vdW-DF-cx predicts that Mo2TiTe6 (R-3) (remark: doubtful: it includes the strain energy of another functional's geometry) has an energy of formation of -0.3 eV/atom.

AM05 gives NiCuBa2Ge6 (Amm2) a volume of 20 Å³/atom.

DFT-PBEsol gives TiHf2CN (R3m) an energy of formation of -1.2 eV/atom.

DFT-HSE06 predicts that RbHI2 (I4/mcm) (in the CsHI2 lattice) has a lowest optical phonon at the zone centre (negative if imaginary) of 16.23 cm⁻¹.

rVV10 predicts that AlGaSnI6 (R3) (+1% uniaxial strain along [1-100], other dimensions held) has an energy relative to the unstrained cell of 0.316 meV/atom and a uniaxial stress, positive in tension of 0.243 GPa.

MACE-MPA-0 (machine-learned potential) predicts that MnHg5Se2Te4 (P3m1) (remark: not the ground state; without LO-TO splitting) has a top optical phonon of 175 cm-1.

DFT-PBEsol gives ScAgS2 (P-4m2) a hole mass (harmonic mean over directions) of 0.974 m_e, a shear modulus (Hill average) of 8.95 GPa, a Young's modulus (Hill average) of 25.67 GPa, an elastic constant C11 of 92.00 GPa and an elastic constant C12 of 57.45 GPa.

rVV10 gives ordered BiSI0.25Cl0.75 (P3m1) a mean electron mass of 0.45 m_e.

rVV10 gives ordered HgSi0.75Ge0.25Te (P3m1) an energy of formation of 0.1 eV/atom.

DFT-PBEsol gives In4AlGaN6 (Pm) (+2% uniaxial strain along [100]) a volume of 14 Å³/atom.

HSE06+D3(BJ) predicts that Sn3SeS5 (R3) has a volume of 22 Å³/atom.

optB88-vdW predicts that SnPtPd2 (P4/mmm) has a volume of 17 Å³/atom.